Calculated properties

We ran r²SCAN-L on Mo2IrRh (P4/mmm) and found that its ΔEf is -0.23 eV/atom.
We ran r²SCAN on Na2GeBr2Cl2 (Cmmm) (+3% [010] uniaxial strain) and found that its cell length a is 7.870 angstrom, its b is 12.25 angstrom, its lattice constant c is 3.968 angstrom, its crystallographic density Dx is 3.033 g/cm3, its mean nearest-neighbour (NN) spacing is 2.772 angstrom and its minimum first-shell distance around Br is 2.811 angstrom.